DFT results

amorphous indium-gallium oxide (1:1 In:Ga), In atom (bonded to 5 O and 1 H; to 6 O without the defect; 1.96 Å from the defect) at interstitial H (charge -1; as H on metal; nearest metals In at 1.9 Å, In at 2.0 Å, Ga at 2.6 Å, In at 2.9 Å and Ga at 3.4 Å) by HSE06 on r2SCAN geometries (remark: such values missed their lab check, which had only other elements; a learned potential made the glass; usually not the lowest form at this charge; includes a lasting rearrangement of the glass) → QCC C_Q for In-115 142 MHz
non-crystalline In–Ga–Zn oxide with [In]:[Ga]:[Zn] = 10:1:1, In atom (bonded to 6 O at 2.09 to 2.31 Å), non-defective cell, melt-quench realization 4 by LAK on r2SCAN geometries (remark: such values missed their lab check, which had only other elements; a learned potential made the glass) → QCC C_Q for In-115 -219 MHz
amorphous InGaZnO4 of low density (5.53 g/cm³), In atom (bonded to 4 O; 3.16 Å from the defect) at an O vacancy (charge +2; the missing O was bonded to 1 In, 1 Ga and 1 Zn; nearest metals Zn at 2.4 Å, In at 2.5 Å, Ga at 2.7 Å, Zn at 3.0 Å and In at 3.2 Å) by HSE06 on r2SCAN geometries (remark: such values missed their lab check, which had only other elements; a learned potential made the glass) → QCC C_Q for In-115 300 MHz
non-crystalline In–Ga–Zn oxide with [In]:[Ga]:[Zn] = 4:2:3, In atom (bonded to 5 O; 2.50 Å from the defect) at an O vacancy holding two H (charge +2; as one H on metal and a hydroxyl; the missing O was bonded to 2 In and 2 Ga; nearest metals Ga at 1.8 Å, Ga at 2.2 Å, In at 2.4 Å, In at 2.5 Å and Zn at 3.5 Å) by HSE06 on r2SCAN geometries (remark: such values missed their lab check, which had only other elements; a learned potential made the glass) → QCC C_Q for In-115 -121 MHz
amorphous In2O3, In atom (bonded to 4 O; to 5 O without the defect; 2.37 Å from the defect) at an O vacancy holding one H (charge +1; as H on metal; the missing O was bonded to 4 In; nearest metals In at 2.0 Å, In at 2.1 Å, In at 2.4 Å, In at 2.4 Å and In at 3.7 Å) by r²SCAN (remark: such values missed their lab check, which had only other elements; a learned potential made the glass; the sign means little, as η is near 1) → QCC C_Q for In-115 226 MHz, EFG asymmetry parameter η 0.97
non-crystalline In–Ga–Zn oxide with [In]:[Ga]:[Zn] = 3:1:1, In atom (bonded to 5 O; to 6 O without the defect; 2.46 Å from the defect) at interstitial H (charge +1; as a hydroxyl; nearest metals In at 2.5 Å, Ga at 2.6 Å, In at 2.7 Å, In at 2.7 Å and In at 2.8 Å) by r²SCAN (remark: such values missed their lab check, which had only other elements; a learned potential made the glass) → QCC C_Q for In-115 277 MHz, EFG asymmetry parameter η 0.50
amorphous In-Ga-Zn oxide (In:Ga:Zn = 2:2:1), In atom (bonded to 5 O; to 6 O without the defect; 2.85 Å from the defect) at interstitial H (charge -1; as a hydroxyl; nearest metals In at 2.5 Å, Zn at 2.5 Å, In at 2.9 Å, Zn at 3.0 Å and In at 3.2 Å) by HSE06 on r2SCAN geometries (remark: such values missed their lab check, which had only other elements; a learned potential made the glass; metals trap two of the electrons, and in HSE06 such forms are almost never as stable as charge +1; includes a lasting rearrangement of the glass) → QCC C_Q for In-115 -145 MHz
amorphous indium-gallium oxide (3:1 In:Ga), In atom (bonded to 6 O; 2.72 Å from the defect) at an O vacancy holding two H (charge +2; as one H on metal and a hydroxyl; the missing O was bonded to 1 In and 2 Ga; nearest metals In at 1.8 Å, Ga at 1.8 Å, Ga at 2.7 Å, Ga at 2.9 Å and Ga at 3.5 Å) by HSE06 on r2SCAN geometries (remark: such values missed their lab check, which had only other elements; a learned potential made the glass) → QCC C_Q for In-115 212 MHz
amorphous In-Ga-Zn oxide (In:Ga:Zn = 1:3:2), In atom (neighbours O at 2.12, 2.15, 2.16, 2.24, 2.29 and 2.32 Å; nearest metal Ga at 3.02 Å; 2.46 Å from the defect) at interstitial H (charge +1; as a hydroxyl; nearest metals Zn at 2.4 Å, In at 2.5 Å, In at 2.8 Å, Ga at 2.9 Å and Zn at 2.9 Å) by r²SCAN (remark: such values missed their lab check, which had only other elements; a learned potential made the glass) → QCC C_Q for In-115 177 MHz, EFG asymmetry parameter η 0.85
non-crystalline In–Ga–Zn oxide with [In]:[Ga]:[Zn] = 4:1:1, In atom (bonded to 5 O; 3.70 Å from the defect) at interstitial H (charge -1; as a hydroxyl; nearest metals Ga at 2.5 Å, In at 2.6 Å, In at 2.7 Å, Ga at 2.8 Å and In at 3.1 Å) by HSE06 on r2SCAN geometries (remark: such values missed their lab check, which had only other elements; a learned potential made the glass; metals trap two of the electrons, and in HSE06 such forms are almost never as stable as charge +1; includes a lasting rearrangement of the glass) → QCC C_Q for In-115 383 MHz